wz-ZnO with a cation-site Cd concentration of 8.33%, (0001) film, biaxial strain ε = +1%, one quasi-random cation arrangement in a Zn44Cd4O48 cell
functional: DFT (PBEsol)
remark: the same calculation in r2SCAN+rVV10 missed its lab check; the gap is narrow, which makes responses unsure
optical permittivity perpendicular to c: 5.69
optical permittivity along c: 5.63